Computed values

KAmSe2 [No. 166] | r2SCAN+rVV10 | density of states at the Fermi energy including spin-orbit interaction 0.66 per eV per atom
IrPdGe2 [No. 31] | DFT (r2SCAN) | bare plasma frequency ω_pl 3.67 eV | r.m.s. Fermi speed 7.33 ×10⁵ m/s | interconnect figure of merit ρλ 27.2 ×10⁻¹⁶ Ω m² | minimum unscreened plasma frequency 2.45 eV | Drude plasma energy (maximum over directions) 5.09 eV | resistivity–mean free path product along the best axis 14.6 ×10⁻¹⁶ Ω m²
SrPd2Al9 [No. 191] | DFT (r2SCAN) | real part of the relative permittivity at 633 nm 1.5 | imaginary relative permittivity (2nk) at 633 nm 43
Li2EuHfF8 [No. 82], europium-151 Mössbauer spectra | DFT (r2SCAN) | Eu Mössbauer isomer shift with respect to EuF3 -14.7 mm/s | quadrupolar coupling constant at the Eu nucleus -9.12 mm/s | EFG V_zz (Eu) -7.26 ×10²¹ V/m² | europium electric field gradient (EFG) asymmetry parameter 0.00
Ti4SnC2Sb [P-6m2] | DFT (r2SCAN) | mean Bader atomic volume of titanium 9.8 Å3 | mean Bader atomic volume of tin 26.5 Å3 | mean Bader atomic volume of carbon 14.1 Å3 | mean Bader atomic volume of antimony 25.6 Å3
C4H9N4Sb [No. 2] | r2SCAN+rVV10 | computed bandgap energy 2.74 eV
Y6C2O2N [C2/m] | DFT (r2SCAN) | average interband dielectric loss factor ε″ over the 800–2500 nm band 8.9
Ag2FeGaO4 [No. 164] | r2SCAN+U | bulk modulus B 154 GPa